Calculated properties

Calculations on In$_{2}$Ga$_{3}$N$_{3}$As$_{2}$ (0 1 0) (Cm, monoclinic) (3.6 Å thin film) with r2SCAN+D3(BJ)-ATM yield an electron affinity (EA) of 3.5 eV.
With LDA, we obtain for the (010) surface of Cs2Zn2STe2 (C2/m) (11.0 Å film) an electron affinity (EA) of 2.7 eV.
Calculations on a sheet of lead(II) oxide (Pnma, orthorhombic) (4-layer-thick film) with rev-vdW-DF2 yield an electron affinity (EA) of 2.9 eV.
With LDA, we obtain for GeSi$_{5}$ (0 0 1) (P2/c, monoclinic) (H-passivated thin film, t = 16.4 Å) (remark: doubtful: the cell's symmetry or starting geometry may have kept it from a lower structure) an electron affinity (EA) of 4.2 eV.
With SOGGA, we obtain for the (11-20) surface of Mg2CdHgTe4 (P3m1) (6.9 Å film) an electron affinity (EA) of 3.6 eV.
With PBEsol+D3(BJ), we obtain for the (11-20) surface of InGaPSb (P3m1) (4.2 Å film) an electron affinity (EA) of 3.9 eV.
Calculations on a sheet of Sn$_{2}$InSbSe$_{5}$ (Cmc2$_{1}$, orthorhombic) (2-layer-thick film) with HSE06 yield an electron affinity (EA) of 3.6 eV.
Calculations on a sheet of ordered W$_{0.25}$Mo$_{0.75}$SeTe (Cm, monoclinic) (1-layer) with HSEsol (remark: doubtful) yield an electron affinity (EA) of 4.0 eV.
With LDA, we obtain for the (001) surface of RbAgS3 (C2/c) (14.0 Å film) an electron affinity (EA) of 2.9 eV.
With N12, we obtain for Be$_{4}$CdTe$_{5}$ (1 0 0) (I$\bar{4}$m2, tetragonal) (8.1 Å thin film) an electron affinity (EA) of 3.1 eV.
In experiments on TiO2 (anatase, I41/amd), the electron affinity is 4.2 eV. With HSE06, we obtain for the (101) surface of anatase TiO2 (I41/amd) (10.5 Å film) an electron affinity (EA) of 4.4 eV.
Calculations on the (100) surface of Rb5Cl4I (I4/mmm) (9.6 Å film) with PBEsol yield an electron affinity (EA) of 1.5 eV.
With PBEsol, we obtain for a sheet of PdTeO$_{3}$ (P2$_{1}$/m, monoclinic) (2-layer-thick film) an electron affinity (EA) of 3.6 eV.
Calculations on a (101) film of PtTe (about 14 Å thick, with Se for the outermost Te) with HSE06 yield an electron affinity (EA) of 4.8 eV.
With HSE06, we obtain for the (10-10) surface of LiSnS2 (R-3m) (8.7 Å film) an electron affinity (EA) of 4.2 eV.
With PBEsol, we obtain for the (11-20) surface of Tl3AsSe3 (R3m) (9.8 Å film) an electron affinity (EA) of 3.6 eV.
With HISS, we obtain for a sheet of HMnCl$_{3}$ (P$\bar{1}$, triclinic) (1-layer) (remark: not the ground state) an electron affinity (EA) of 2.4 eV.
Calculations on a sheet of platinum disulfide (R$\bar{3}$m, rhombohedral) (1-layer) with SCAN yield an electron affinity (EA) of 4.4 eV.
Calculations on nickel tungstate (1 1 0) (P2/c, monoclinic) (7.1 Å thin film) with r²SCAN (remark: not the ground state) yield an electron affinity (EA) of 6.1 eV.
Calculations on Na$_{2}$MgSnSe$_{4}$ (1 0 0) (I$\bar{4}$, tetragonal) (17.2 Å thin film) with HISS yield an electron affinity (EA) of 3.9 eV.
With r²SCAN, we obtain for ordered MgS$_{0.5}$Se$_{0.5}$ (1 0 0) (Pmmn, orthorhombic) (7.5 Å thin film) an electron affinity (EA) of 3.3 eV.
Calculations on the (10-10) surface of InGeO3 (P-31m) (18.5 Å film) with LDA yield an electron affinity (EA) of 4.7 eV.
With PBEsol, we obtain for SrCa$_{8}$Bi$_{6}$ (0001) (R$\bar{3}$, rhombohedral) (14.5 Å thin film) an electron affinity (EA) of 2.5 eV.
Calculations on the (100) surface of YSc2N3 (Cmcm) (17.1 Å film) with TASK yield an electron affinity (EA) of 1.5 eV.
With PBEsol, we obtain for the neutral zirconium vacancy (V$_{\mathrm{Zr}}$) in a sheet of ordered Hf$_{0.5}$Zr$_{0.5}$S$_{2}$ (calculated in a cell of 24 atoms) an electron affinity (EA) of 5.3 eV.
Calculations on a sheet of ordered GaTe$_{0.375}$Se$_{0.625}$ (Cm, monoclinic) (2-layer-thick film) with HSE06+D3 (remark: doubtful) yield an electron affinity (EA) of 4.0 eV.
With HSE06, we obtain for PbSnSTe (0 1 0) (P2$_{1}$/m, monoclinic) (6.5 Å thin film) an electron affinity (EA) of 3.8 eV.
Calculations on a substitutional selenium impurity at the bromine site (Se$_{\mathrm{Br}}$) (next to 2 Ca and 1 Mn) in a sheet of Ca$_{2}$MnBr$_{6}$ (1 out of 18) with r²SCAN (remark: doubtful) yield an electron affinity (EA) of 5.9 eV.
Calculations on lead dioxide (1 1 0) (I4/m, tetragonal) (15.9 Å thin film) with TASK yield an electron affinity (EA) of 6.9 eV.
With SCAN+rVV10, we obtain for CrAsTe (1 0 0) (Pca2$_{1}$, orthorhombic) (12.6 Å thin film) an electron affinity (EA) of 4.8 eV.
With r²SCAN, we obtain for the (100) surface of InGa2P3 (C2) (5.9 Å film) an electron affinity (EA) of 4.6 eV.
With LDA, we obtain for a sheet of ordered In$_{0.5}$Ga$_{0.5}$S$_{0.5}$Se$_{0.5}$ (P3m1, trigonal) (2-layer-thick film) an electron affinity (EA) of 5.0 eV.